{"compound": "MnCrGa2", "space_group": "Fm-3m, #225", "method": "DFT (LDA)", "net magnetization [μ_B/atom]": 1.0}
{"compound": "GdSb", "system": "(001) surface slab, about 9 Å thick, with Lu for the outermost Gd", "method": "DFT (LDA)", "net magnetization [μ_B/atom]": 1.2}
{"compound": "Fe4Ni", "space_group": "C2/m", "method": "DFT (PBE)", "net magnetization [μ_B/atom]": 2.2, "measured": "Fe0.8Ni0.2 (alloy): saturation moment per atom = 2.22 μB"}
{"compound": "MnZnBr4", "space_group": "P2/m, #10", "system": "free-standing 2D crystal, 1 layer", "method": "rev-vdW-DF2", "net magnetization [μ_B/atom]": 0.8}
{"compound": "(11-20) MgFeB4 surface", "space_group": "P6/mmm, #191", "system": "7.5 Å film", "method": "DFT (PBE)", "net magnetization [μ_B/atom]": 0.1}
{"compound": "(110) CoCuAl surface", "space_group": "F-43m, #216", "system": "5.9 Å film", "method": "DFT (PBEsol)", "remark": "doubtful", "net magnetization [μ_B/atom]": 0.3}
{"compound": "CaMnO3", "space_group": "Pnma", "system": "(100) surface, 7.9 Å film", "method": "DFT (PBEsol)", "remark": "not the ground state", "net magnetization [μ_B/atom]": 0.6}
{"compound": "Y6FeCu3", "space_group": "P-6", "method": "PBE+rVV10L", "net magnetization [μ_B/atom]": 0.0}
{"compound": "pyrochroite H2MnO2", "space_group": "P-3m1", "method": "rev-vdW-DF2", "remark": "not the ground state", "net magnetization [μ_B/atom]": 1.0}
{"compound": "VSnO4", "space_group": "I41md, #109", "method": "PW91", "net magnetization [μ_B/atom]": 0.2}
{"compound": "2H-VS2", "space_group": "P63/mmc", "system": "sheet, 2 layers", "method": "LDA (VWN)", "net magnetization [μ_B/atom]": 0.1}
{"compound": "TiRu2GeO8", "space_group": "Immm, #71", "method": "DFT (PBEsol)", "net magnetization [μ_B/atom]": 0.0}
{"compound": "(11-20) Ti2Co3Al3 surface", "space_group": "R3m, #160", "system": "5.5 Å film", "method": "DFT (r2SCAN)", "remark": "doubtful", "net magnetization [μ_B/atom]": 0.7}
{"compound": "Na2RuO3", "space_group": "C2/m, #12", "method": "DFT (PBE)", "net magnetization [μ_B/atom]": 0.3}
{"compound": "Fe", "system": "(001) surface slab, about 8 Å thick, with Ni for the outermost Fe", "method": "DFT (PBE)", "remark": "doubtful: the cells may be in different spin or electronic states, so their differences needn't come from the stated change", "net magnetization [μ_B/atom]": 1.8}
{"compound": "FeRhGe", "space_group": "P-62m, #189", "method": "DFT (r2SCAN)", "net magnetization [μ_B/atom]": 1.0}
{"compound": "HfSiC2", "system": "(11-20) surface slab, about 10 Å thick (on the ordered crystal's own axes), with V for the outermost Hf", "method": "DFT (r2SCAN)", "net magnetization [μ_B/atom]": 0.1}
{"compound": "(110) CrTaO4 surface", "space_group": "I41md, #109", "system": "9.3 Å film", "method": "r²SCAN+rVV10", "net magnetization [μ_B/atom]": 0.5}
{"compound": "(11-20) CoFe surface", "space_group": "R-3m, #166", "system": "3.7 Å film", "method": "DFT (PBEsol)", "net magnetization [μ_B/atom]": 2.3}
{"compound": "(110) VNbO4 surface", "space_group": "I41md, #109", "system": "4.7 Å film", "method": "PBE+U", "net magnetization [μ_B/atom]": 0.3}
{"compound": "CuAl2-type CrSb2", "space_group": "I4/mcm", "system": "(101) surface, 8.6 Å film", "method": "DFT (r2SCAN)", "net magnetization [μ_B/atom]": 1.1}
{"compound": "(001) fcc Co surface", "system": "10.4 Å film", "method": "WC", "net magnetization [μ_B/atom]": 1.7}
{"compound": "(100) CoCrSi2 surface", "space_group": "P21, #4", "system": "9.1 Å film", "method": "DFT (PBE)", "net magnetization [μ_B/atom]": 0.2}
{"compound": "(11-20) Co2Pd surface", "space_group": "P-3m1, #164", "system": "6.4 Å film", "method": "DFT (PBEsol)", "net magnetization [μ_B/atom]": 1.3}
{"compound": "Fe2As", "space_group": "P4/nmm, #129", "method": "DFT (r2SCAN)", "net magnetization [μ_B/atom]": 1.6}
{"compound": "CsCl-type FeRh", "method": "DFT (PBEsol)", "net magnetization [μ_B/atom]": 2.1, "measured": "saturation moment per atom = 1.85 μB (CsCl-type, polycrystal, 52.0 at.% Rh; high-temperature ferromagnetic phase, extrapolated to 0 K, magnetization)"}
{"compound": "FeCoPt2", "space_group": "Pmmm, #47", "method": "DFT (PBE)", "remark": "doubtful: the run may have ended in a false, metastable or unconverged electronic or spin state", "net magnetization [μ_B/atom]": 0.5}
{"compound": "(010) Fe3Co surface", "space_group": "Cmmm, #65", "system": "7.9 Å film", "method": "DFT (PBEsol)", "net magnetization [μ_B/atom]": 2.4}
{"compound": "(001) KFeSe2 surface", "space_group": "C2/c, #15", "system": "10.4 Å film", "method": "DFT (LDA)", "remark": "not the ground state", "net magnetization [μ_B/atom]": 0.6}
{"compound": "Ni", "method": "revPBE", "net magnetization [μ_B/atom]": 0.6, "measured": "saturation moment per atom = 0.6 μB (bulk value)"}
{"compound": "(001) Fe2Co3 surface", "space_group": "I4/mmm, #139", "system": "7.1 Å film", "method": "DFT (PBE)", "net magnetization [μ_B/atom]": 2.1}
{"compound": "MnPtS4", "system": "free-standing 2D crystal", "method": "WC", "net magnetization [μ_B/atom]": 0.5}